* Zn₂Hg₂Se₃Te (R3m, no. 160): HSE06 formation enthalpy -0.5 eV atom⁻¹
* TaLi₅O₅ (C2/m, no. 12): vdW-DF2 formation enthalpy -2.7 eV atom⁻¹
* Al3Pt (Pm-3m): r2SCAN formation enthalpy -0.5 eV atom⁻¹
* Hf₄CN (I4̄m2, no. 119): r2SCAN formation enthalpy -1.0 eV atom⁻¹
* HgHf₂I₂Br₂ (C2/m, no. 12): LDA formation enthalpy -1.1 eV atom⁻¹
* AgHf₂ (I4/mmm, no. 139): PBEsol formation enthalpy -0.1 eV atom⁻¹
* Rh₄Zr₄ZnMg₃ (I4mm, no. 107): r2SCAN+rVV10 formation enthalpy -0.5 eV atom⁻¹
* InTlRbCsTe₂ (Pm, no. 6): GAM formation enthalpy -0.5 eV atom⁻¹
* Ga₂Cu₂SSe₃ (C2, no. 5): PBEsol formation enthalpy -0.5 eV atom⁻¹
* BaAu2BP (I4mm): LDA formation enthalpy -0.3 eV atom⁻¹
* BaSrTaNbO7 (P1): r2SCAN formation enthalpy -3.1 eV atom⁻¹
* YLaMg₄ (F4̄3m, no. 216): PET-MAD-S 1.6 (machine-learned potential) formation enthalpy -0.2 eV atom⁻¹
* Bi₂SrLi₄ (R3̄m, no. 166): BEEF-vdW formation enthalpy -0.6 eV atom⁻¹
* In₂AuTi (P4/mmm, no. 123): MACE-MPA-0 (machine-learned potential) formation enthalpy -0.2 eV atom⁻¹
* Mg₃Sr₃Ca₄Ba₂ (C2/m, no. 12): SG4 formation enthalpy 0.0 eV atom⁻¹
* BiScRa₂O₆ (Fm3̄m, no. 225): PBEsol formation enthalpy -2.4 eV atom⁻¹